[RPBE ΔSCF on r2SCAN+rVV10 geometries] Ru(0001)-(2×2) with 0.25 ML of O in hcp sites, C atom (in C12H9Co2O6; bonded to C and 2 Co, and to 2 Ru of the surface) of reacted dicobalt hexacarbonyl tert-butylacetylene (split into C12H9Co2O6 (on O and Ru) and H (on Ru)), adsorbate coverage of 0.57 per nm² (remark: its lab check passed, but had no case like this; other products may be lower): BE(C 1s) relative to the Fermi edge with single-line experimental calibration = 283.99 eV
[HSE] Si vacancy with added 4 H near the interface of SiO2 on 4H-SiC(11-20), interface 1, depth 2.3 Å on the 4H-SiC side (remark: one site in one model; the defect moves or rebonds away from this site; a broken-symmetry spin state; not checked against measurements): energy released on binding 4 free H atoms at constant charge 0 = 14.74 eV
[r2SCAN+rVV10] hydroxylated monoclinic HfO2(001), with 7.6 bridging OH per nm², band of the Hf-Cl stretch of Cl bonded to Hf (mixed with the Hf-O stretch of OH bonded to two Hf; one mode per cell) at the reacting site before the step O-H* + (O)2HfCl2* → (O)3HfCl* + HCl (earlier: HfCl4 binds at O-H and loses Cl as HCl, then the grafted group loses Cl as HCl to another O-H; one surface proton had also moved), 1.1 nm² cell: avg. bond length (stretching bonds) = 2.359 Å, Cartesian IFC between the bonded atoms in the bond direction = 13.2 eV/Å²
[ωB97M-V/C-PCM//B3LYP-D4] H3O⁺-assisted cleavage of the Sc–O bond by HF in water for the Sc(OH)F(H2O)-OSc(OH)2(H2O) cluster model of Sc2O3, pathway with the new ligand coordinating to the metal first, 3 additional explicit waters, preformed etchant complex at 1 mol/L (remark: this method missed its lab check; the change with temperature is unreliable; another path, with a much lower barrier, may be taken instead; the metal has fewer neighbors than in many solids, so may react far more easily than its film; the metal may hold too few waters; ωB97M-V's barriers on metals are below measured ones; forms with a further bridge, which can be much lower, were left out): per-bond log10 TST rate (rate in s⁻¹) for 1 M preassociated etchant at T = 80 °C = 7.3
[G0W0@ωB97X-D3(BJ)//ωB97X-D3(BJ)] gaseous NiCp2, name: bis(cyclopentadienyl)nickel (remark: not checked against measurements): ionization energy of occupied level 1, counted from the highest, degenerate levels grouped = 6.9 eV, ionization energy of occupied level 2, counted from the highest, degenerate levels grouped = 8.7 eV, ionization energy of occupied level 3, counted from the highest, degenerate levels grouped = 8.8 eV, ionization energy of occupied level 4, counted from the highest, degenerate levels grouped = 9.0 eV, ionization energy of occupied level 5, counted from the highest, degenerate levels grouped = 9.2 eV, ionization energy of occupied level 6, counted from the highest, degenerate levels grouped = 9.5 eV
[r2SCAN with semicore states] a-In–Ga–Zn–O with cation ratio In:Ga:Zn = 2:1:2, O atom (bonded to 1 In, 1 Ga and 2 Zn at 1.88 to 2.25 Å), melt-quench model no. 6, without defects (remark: such values missed their lab check; a learned potential made the glass): oxygen-17 quadrupolar coupling C_Q = 3.24 MHz
[harmonic transition-state theory on optB88-vdW//rev-vdW-DF2] CH3NC(CH3)NCH2* + O* -> CH3NC(CH3)NCH* + OH* on Cu (111) (remark: the same calculation in rev-vdW-DF2 missed its lab check on barriers): log10 of the forward reaction rate per site in s⁻¹ at unit coverages and 200 °C = 5.9, log10 of the forward reaction rate per site in s⁻¹ at unit coverages and 300 °C = 7.2, log10 of the forward reaction rate per site in s⁻¹ at unit coverages and 400 °C = 8.1, log10 of the reverse rate constant in s⁻¹ at 300 °C, per site at unit coverages = 6.5
[PBEsol ΔSCF on HSE06 geometries] SiO2 on GaN(1-100), Ga atom (bonded to 1 H at 1.54 Å and 3 N at 1.97 to 2.01 Å; bonded to the added H; 0.7 Å into the GaN from the interface) at an N vacancy with added 2 H (charge 0; spin moment 1 μB; 0.3 Å into the amorphous SiO2 from the interface) in a stack (remark: atoms' shifts narrowly missed their lab check; one small model of the interface; atoms move off their sites; a lower structure may be missing): ΔE_B^initial(Ga 2p) vs. the same atom without the defect = -0.13 eV, screening part of the defect-induced Ga 2p core-level shift (same atom, with vs. without the defect) = -0.21 eV
[RPBE//rev-vdW-DF2] reaction PtCl2(CO)2* → PtCl2(CO)* + CO* on Si-terminated PtSi(011) (axes b < a < c) precovered with 2.5 H per nm², 1.58 nm² of surface per periodic cell (remark: a lower path, on which other bonds change too, may exist; any barrier to entering the layer is left out): apparent activation energy relative to the gas-phase reactant = 0.03 eV
[LAK on r2SCAN geometries] a-GaZnO (Ga:Zn = 2:1), O atom (bonded to 2 Ga and 1 Zn; to 3 Ga without the defect; 3.07 Å from the defect) at interstitial H (charge +1; as a hydroxyl; nearest metals Ga at 2.2 Å, Ga at 2.4 Å, Ga at 2.6 Å, Ga at 3.1 Å and Zn at 3.3 Å) (remark: such values missed their lab check; a learned potential made the glass): oxygen-17 quadrupolar coupling C_Q = -4.40 MHz
[HSE06 on r2SCAN geometries] F-43m phase of AlAs with Be-for-Al substitution at 6.25% of the Al positions (doping level 1.4×10²¹ cm⁻³), periodically repeated neutral dopants, lattice constants fixed at the undoped r2SCAN values, no SOC (remark: not checked against measurements): hole–dopant coupling strength (RMS matrix element × cell volume, Δk = 0.78 Å⁻¹, 0.18 eV from the VBM) = 36 eV Å³
[B3LYP-D4/C-PCM with no outer waters] aqueous [CrO2(C3H3O4)(OH)] complex, tetrahedral, singlet, ligand bound by 1 carboxyl O, protonated at carboxyl O; ligand, in any protonation state: malonate: chromium–carboxyl oxygen bond length = 1.793 Å, bond distance between chromium and the oxo oxygen = 1.559 Å, Cr–OH bond length = 1.729 Å
[PBE0-D3(BJ) on r2SCAN+rVV10 geometries] vitreous GeSe, reaction Ge-Se + HCl → Ge-Cl + H-Se of one molecule with one Ge-Se bond, lowest value found among bonds of this type (remark: the same calculation in r2SCAN+rVV10 missed its lab check on reaction energies; a learned potential made the glass): reaction energy relative to the gas-phase molecule and the pristine glass (negative = exothermic) = -0.22 eV
[GGA-PBEsol] tetragonal (P42/nmc) ZrO2:Al with Al at a cation-site fraction of 12.5% and compensating V_O at an O-site fraction of 3.12%, -2% biaxial strain relative to the polar phase's (111) plane, lowest-energy orientation for this phase, one Zr28Al4O62 SQS cell (remark: the same calculation in r2SCAN+rVV10 missed its lab check; the tetragonal cell is distorted, and is tetragonal only on average): orientationally averaged static dielectric constant, clamped cell = 28.3, static ε^S_33 in the film frame, fourfold axis at ~55° to the film normal = 28.7, lowest principal low-frequency permittivity at constant strain, electronic plus ionic = 23.4, middle principal static relative permittivity at fixed strain = 28.8, highest principal component of the static clamped-strain permittivity = 32.7
[harmonic transition-state theory on RPBE//rev-vdW-DF2] reaction Cu(P(CH3)3)(Cp)* + H* → Cu(P(CH3)3)* + CpH* on Al-terminated θ-CuAl2(001) precovered with 16.4 H per nm², 1.83 nm² of surface per periodic cell (remark: the surface itself rearranges; the layer rearranges into a higher form than its reference, and a lower one may exist; the barrier may be too high, as the path starts above the reactants' lowest state; may include a further rebuilding of the surface; DFT didn't follow the whole path; may be too fast, as any rise to the separated fragments isn't counted): log10 of the forward reaction rate per site in s⁻¹ at unit coverages and 200 °C = 10.0, log10 of the forward reaction rate per site in s⁻¹ at unit coverages and 300 °C = 10.7, log10 of the forward reaction rate per site in s⁻¹ at unit coverages and 400 °C = 11.3
[r2SCAN+rVV10//rev-vdW-DF2] elementary step Ni(CH2CHCH2)2* + H* ⟶ Ni(CH2CHCH2)* + CH3CHCH2* on Ni-terminated δ-phase Ni2Si(100) (axes b < a < c) (remark: this method puts whole depositions too far uphill): ΔE_rxn (species adsorbed separately) = -0.59 eV